Simulation summary

At the HSE06 on r2SCAN geometries level, an O atom (bonded to 2 In and 1 Zn; 3.16 Å from the defect) at an O vacancy holding two H (charge 0; as two H on metals; the missing O was bonded to 4 In; nearest metals In at 1.9 Å, In at 2.4 Å, In at 2.6 Å, In at 3.5 Å and In at 3.6 Å) in In-Ga-Zn oxide (amorphous, 2:1:1 metal atomic ratio) (remark: such values missed their lab check; a learned potential made the glass; includes a lasting rearrangement of the glass) shows a C_Q(¹⁷O) of 5.20 MHz.

According to transition-state theory on rev-vdW-DF2//r2SCAN+rVV10, the etch step (*Ge)(*Si)SiF2 + HF(g) → (*Ge)SiF3 + *SiH (HF breaking the Si-Si back bond; once the site has reacted with 1 F2; Ge in place of one of the site's Si neighbours) on Si(100)-(2×1), with one F on each dimer atom (1.18 nm² cell) (remark: r2SCAN+rVV10 missed its lab check on barriers) has a log base 10 of the number of barrier crossings per second per open site from the gas at 25 °C and 1 Torr of -13.7, a log base 10 of the number of barrier crossings per second per open site from the gas at 250 °C and 1 Torr of -6.6, a log base 10 of the number of barrier crossings per second per open site from the gas at 600 °C and 1 Torr of -2.8, a common logarithm of the rate coefficient in s⁻¹ for crossing the barrier from the adsorbed state at 25 °C of -8.2, a common logarithm of the rate coefficient in s⁻¹ for crossing the barrier from the adsorbed state at 250 °C of 0.6 and a common logarithm of the rate coefficient in s⁻¹ for crossing the barrier from the adsorbed state at 600 °C of 5.3.

At the PBE0-D3(BJ) level, gaseous Ir(C5Me5)(chd) (chd: 1,3-cyclohexadiene) shows a permanent electric dipole moment of 2.01 D, a highest occupied molecular orbital eigenvalue, ε_HOMO of -5.27 eV, a calculated E_gap (HOMO-LUMO) of 4.97 eV, an E_ZPE of 913.8 kJ mol⁻¹, a S⦵(298 K) of 567 J/(mol K) and a harmonic wavenumber of the most intense infrared absorption of 3027 cm-1.

According to r2SCAN+rVV10//rev-vdW-DF2, H2 on F/Ir(111) at an F precoverage of 13.6 atoms/nm² (lateral cell area: 1.03 nm²) (remark: the same calculation in rev-vdW-DF2 missed its lab check on clean surfaces; it binds differently on the clean surface) has a change in adsorption energy relative to the clean surface (positive = weaker binding) of -1.04 eV.

According to DD-PBE0 on HSE06 geometries, Mg on Hf's site in monoclinic HfO2 in P21/c (charge -1, spin 1/2, about C1 symmetry) (remark: this charge is never the stable one) has a total spin population on the Hf atoms of -0.03 electrons, a total spin population on the Mg atoms of 0.00 electrons and a total spin population on the O atoms of 1.03 electrons.

At the HSE06 on r2SCAN+rVV10 geometries level, layered hexagonal (held flat) Al0.67Sc0.33N with La on 16.7% of the cation sites (clamped to the wurtzite phase's (0001) plane at -1% biaxial strain, one quasi-random Al24Sc16La8N48 cell) (remark: not checked against measurements) shows a relative energy with respect to the wurtzite film of 297.1 meV per formula unit.

At the transition-state theory on rev-vdW-DF2 with r2SCAN+rVV10's prefactor level, a single Ni atom adsorbed on clean TiN(100) (remark: the same calculation in r2SCAN+rVV10 missed its lab check on barriers) shows an adatom hop rate per path along the easy diffusion direction at 25 °C of 210000 s⁻¹, an adatom hop rate per path along the easy diffusion direction at 100 °C of 4.9e+06 s⁻¹, an adatom hop rate per path along the easy diffusion direction at 250 °C of 1.8e+08 s⁻¹ and an adatom hop rate per path along the easy diffusion direction at 400 °C of 1.3e+09 s⁻¹.

At the r2SCAN+rVV10 on rev-vdW-DF2 geometries level, an ordered monolayer of the sulfonic acid C12H26O3S (R-SO3H → RSO3* + ½ H2, R = dodecyl) on unmodified cobalt (0001) (Γ = 3.17 molecules nm⁻², 1/cell) (remark: not checked against measurements) shows a ΔE_rxn per molecule (vs uncoated surface + gas, negative if favourable) of -2.22 eV and a work function of the bare surface of 5.11 eV.

At the HSE06 on r2SCAN geometries level, an In atom (neighbours O at 2.08, 2.08, 2.10 and 2.24 Å; nearest metal Zn at 3.18 Å; 1.9 Å from the defect) with the most spin in its sphere at an O vacancy (charge +1; the missing O was bonded to 3 In; nearest metals In at 1.9 Å, In at 2.1 Å, In at 2.2 Å, Zn at 3.5 Å and Zn at 3.6 Å) in amorphous oxide of In and Zn in the atomic ratio 2:1 (remark: a learned potential made the glass; the structure isn't a minimum in HSE06; it may ionize in a larger cell; this form is never the stable one in HSE06) shows a s-like net spin within the atom's PAW radius of 0.077 electrons, a spin-up minus spin-down p occupancy of the atom's PAW sphere of 0.051 electrons and a d spin density integrated over the atom's PAW sphere of 0.009 electrons.

At the harmonic transition-state theory on r2SCAN+rVV10//rev-vdW-DF2 level, decomposition of adsorbed Al(C2H5)3F to adsorbed Al(C2H5)2F and adsorbed C2H5 on Al/Rh-terminated RhAl(110) (remark: the same calculation in rev-vdW-DF2 missed its lab check on barriers; a bond is so stretched that an adsorbate may be little more than its pieces) shows a log₁₀ of the forward rate constant kf (s⁻¹) at 200 °C of 11.9, a log₁₀ of the forward rate constant kf (s⁻¹) at 300 °C of 12.2 and a log₁₀ of the forward rate constant kf (s⁻¹) at 400 °C of 12.4.

According to r2SCAN meta-GGA, B at the Ir(111)/3C-SiC(111) coincidence interface with Si-terminated SiC (interfacial solute density of one atom per 0.77 nm², 4:3 surface cells in coincidence at 30°, SiC side strained by 1.9% and 1.9%) (remark: not checked against measurements; an idealized interface, with no sites tried inside the SiC) has a minimum segregation energy over all sites, relative to an interstitial site in bulk Ir (negative if bound) of -1.20 eV.

According to r2SCAN+rVV10, an aluminum film strained to the in-plane lattice constant of bare MgO(100) (remark: this method missed its lab check on wetting) has a differential formation energy per atom of monolayer 1, unstrained bulk metal reference (wetting if negative) of 0.94 eV, a formation energy per atom of monolayer 2 relative to the unstrained bulk metal of 0.14 eV, a formation energy per atom of monolayer 3 relative to the unstrained bulk metal of 0.07 eV, a change in surface energy on adding the first monolayer, relative to the bulk metal of 1.72 J m⁻² and a −E_ads per atom for the first monolayer, relative to free atoms (positive = bound) of 2.80 eV.

At the HSE06 hybrid DFT level, an O vacancy with 2 N in place of 2 O beside it near the interface of amorphous Al2O3 on bixbyite In2O3(001) (0.0 Å from interface 1, on the bixbyite In2O3 side) (remark: one site in one model; the defect moves or rebonds away from this site) shows a total spin moment in charge state +1 of 1 μ_B and a maximum on-site spin moment from Hirshfeld partitioning, on N, charge state +1 of 0.75 μ_B.

At the PW6B95-D3(BJ)//ωB97X-D3(BJ) level, the gas-phase protolysis Ru(EtCp)2 + HCOOH → Ru(EtCp)(HCOO) + EtCpH (EtCpH: 1-ethylcyclopentadiene) (remark: the same calculation in ωB97M-V missed its lab check on transition metals' reaction enthalpies) shows a heat of reaction ΔH at 298 K of 197.6 kJ mol⁻¹.

According to PBE0-D3(BJ)//ωB97X-D3(BJ), gas-phase PbH homolysis to Pb and H (remark: not checked against measurements; an atom's spin-orbit lowering may be too small) has a bond dissociation energy at 0 K of 1.90 eV.

At the optB88-vdW//rev-vdW-DF2 level, C atom adsorbed on the Ru(0001) surface (remark: the same calculation in rev-vdW-DF2 missed its lab check) shows a formation energy (reference species: CH4(g), H2(g)) of 1.15 eV.

At the r2SCAN ΔSCF on r2SCAN+rVV10 geometries level, an O atom (bonded to H and C, and to Si of the surface) of intact adsorbed BuOH on dried amorphous SiO2, with strained, exposed Si and 1.4 free OH per nm² (coverage 0.69 per nm²) (remark: not checked against measurements; one small patch, and a learned potential made the glass; the surface is metastable, as it has a lower form) shows a core-level O 1s binding-energy shift (relative to O bonded to H and C in gaseous BuOH) of 2.39 eV, an initial-state part of the O 1s shift (relative to O bonded to H and C in gaseous BuOH) of 3.63 eV and a final-state (screening) part of the O 1s shift (relative to O bonded to H and C in gaseous BuOH) of -1.24 eV.

At the r2SCAN meta-GGA level, wz-GaN:Li,Nb with 8.33% Li and 8.33% Nb as percentages of all cation sites (σ = 0, single SQS configuration, Ga40Li4Nb4N48) (remark: not checked against measurements) shows a clamped static relative permittivity perpendicular to the c axis of 11.22 and a static dielectric constant parallel to c at constant strain, ε∥^S of 16.29.

At the r2SCAN meta-GGA level, a pair of substitutional Al and Ru atoms on the Cu sublattice of copper (Cu) in No. 225 (cell with 108 lattice sites, actual separation 3.55 Å, nominal site separation 3.57 Å, 4 mutual host neighbours) shows a minimum Ru-Cu distance of 2.56 Å and an offset Δr(Ru) from the lattice site of 0.01 Å.

According to HSE06 hybrid DFT, the N_{O} defect in monoclinic zirconium(IV) oxide in No. 14 (charge 0, spin 1/2, on the O site with 3 Zr at a mean 2.09 Å, about C1 symmetry, nucleus: O with 3 Zr at 2.04 to 2.17 Å, 2.79 Å from the atom with the most spin) (remark: this charge is never the stable one) has a ¹⁷O principal hyperfine coupling constant (smallest in magnitude) of -5.58 MHz, a ¹⁷O A-tensor eigenvalue of intermediate magnitude of -5.87 MHz, a principal component of A(¹⁷O) with the largest absolute value of -22.8 MHz and a core correction A1c to the ¹⁷O Fermi-contact hyperfine coupling of 4.61 MHz.

At the B3LYP-D4/C-PCM level, transition state 2 of the aqueous-phase GeCl3-OGeH3 + H3PO4 reaction (Ge–O scission, cluster model of GeO2) (3 further explicit waters, etchant at 1 mol/L, associative path; at this point: 2 H transfers) shows a Ge–O distance to the leaving group of 1.829 Å and an unsigned wavenumber of the imaginary mode of 554 cm-1.

At the harmonic transition-state theory on RPBE//rev-vdW-DF2 level, the reaction Al(N(CH3)2)(EtCp)* → Al(EtCp)* + N(CH3)2* on Al/Ir-terminated IrAl(110) (remark: the barrier may be far too high, as the path may not begin at the reactant's lowest pose) shows a log₁₀ of the forward rate constant kf (s⁻¹) at 200 °C of 3.6, a log₁₀ of the forward rate constant kf (s⁻¹) at 300 °C of 5.3, a log₁₀ of the forward rate constant kf (s⁻¹) at 400 °C of 6.5 and a log10 of the backward rate constant in site⁻¹ s⁻¹ at 300 °C and unit coverages of 5.5.

At the transition-state theory on r2SCAN+rVV10 level, methoxo(methyl)bis(methylcyclopentadienyl)hafnium adsorbed on a full inhibitor layer of (dimethylamino)trimethylsilane (bound by SiMe3(NMe2) → SiC5H14N* + ½ H2; 2.0 per nm²), less one molecule per cell, on bare W(110) slab (supercell area 1.48 nm², p_gas = 10 Pa) (remark: not checked against measurements; with estimated vibrations) shows a log10 of the fractional coverage of physisorbed or chemisorbed intact molecules in equilibrium with the gas at 250 °C, not counting reactions of 0.0.

At the r2SCAN + transition-state theory level, interstitial H in amorphous In-Ga-Zn oxide (In:Ga:Zn = 10:1:1) (mean over samples) (remark: a learned potential made the glass; the activation energy is too high, to judge by measurements) shows a log10 of the defect diffusivity in cm²/s, charge +1, 100 °C of -19.2, a log10 of the defect diffusivity in cm²/s, charge +1, 200 °C of -15.4, a log10 of the defect diffusivity in cm²/s, charge +1, 300 °C of -12.9 and a log10 of the defect diffusivity in cm²/s, charge +1, 400 °C of -11.2.